DFT results

At the PET-MAD-S 1.6 (machine-learned potential) level, K2Li2SrP2 in No. 166 (-3% biaxial strain parallel to (0001)) shows an energy difference ΔE with respect to the unstrained lattice of 10.37 meV/atom and a half-trace of the in-plane stress tensor (compression negative) of -1.795 GPa.

At the HSE06 hybrid DFT level, Al3Mo2Cu in P4/mmm (-2% biaxial strain in the (001) plane) (remark: doubtful) shows an energy difference ΔE with respect to the unstrained lattice of 11.24 meV/atom.

At the SCAN level, Sc3Sn in No. 221 shows an average DOS within approximately ±0.2 eV of the Fermi level of 2.002 states/eV per atom and a ⟨vF⟩ of 2.013 10⁵ m/s.

According to evGW0@r2SCAN, SnZnSSe in No. 156 has a calculated energy band gap of 1.64 eV.

At the AM05 level, Ti4GaC2S in No. 187 shows a calculated energy band gap of 0.00 eV.

According to r2SCAN+rVV10, VMoB2 in No. 38 has a calculated energy band gap of 0.00 eV.

At the HSE06 hybrid DFT level, TiNbMn4 in No. 164 shows an average DOS within approximately ±0.4 eV of the Fermi level of 0.802 states/eV per atom.

At the rVV10 level, Sc4WMn5 in No. 123 (spin-restricted) shows an average DOS within approximately ±0.4 eV of the Fermi level of 1.768 states/eV per atom.

According to HSEsol, ordered Al4.5In1.5N in No. 164 has an atomic volume of 17.1 Å³/atom.

According to r2SCAN meta-GGA, NaLi2CrO4 in No. 121 (under an applied pressure of 2.5 GPa) has a magnetization M of 0.12 μB per atom.

At the evGW0@PBEsol level, ordered Mg0.2Zn0.8S0.2Se0.8 in No. 160 (+1.5% biaxial strain parallel to (10-10)) shows a calculated energy band gap of 2.57 eV.

At the r2SCAN+D3(BJ) level, C6H6S4 in No. 4 shows a calculated energy band gap of 1.40 eV.